{"compound": "BaAl2PbO6", "space_group": "R-3", "method": "r2SCAN", "CBM effective mass [m₀]": 0.50}
{"compound": "Ag4TiS4", "space_group": "I-42m, No. 121", "method": "PBEsol", "CBM effective mass [m₀]": 0.92}
{"compound": "CsYS2O8", "space_group": "P-3m1, No. 164", "method": "PBEsol", "CBM effective mass [m₀]": 0.84}
{"compound": "Mg4Se3O5", "space_group": "R3, No. 146", "method": "r2SCAN", "CBM effective mass [m₀]": 1.15}
{"compound": "Rb2SF4Cl2", "space_group": "I4/m, No. 87", "method": "PBEsol+D3(BJ)", "remark": "doubtful", "CBM effective mass [m₀]": 1.83}
{"compound": "Ta2SbAsO10", "space_group": "P-4, No. 81", "method": "PBEsol", "CBM effective mass [m₀]": 0.55}
{"compound": "HgIn4Sb4Se", "space_group": "R3m", "method": "HISS", "CBM effective mass [m₀]": 0.04}
{"compound": "Na2InPS4", "space_group": "I-42m, No. 121", "method": "SG4", "remark": "doubtful", "CBM effective mass [m₀]": 0.55}
{"compound": "K3Lu3SeS5", "space_group": "P31m, No. 157", "method": "r²SCAN+D3(BJ)", "CBM effective mass [m₀]": 0.57}
{"compound": "HfZr2SiO8", "space_group": "I-42m, No. 121", "method": "MS0", "CBM effective mass [m₀]": 1.53}
{"compound": "Bi3SbO2Te4", "space_group": "Cm", "method": "r2SCAN", "CBM effective mass [m₀]": 0.21}
{"compound": "Sr2GaNbO6", "space_group": "I4/m, No. 87", "method": "MS1", "remark": "doubtful", "CBM effective mass [m₀]": 1.53}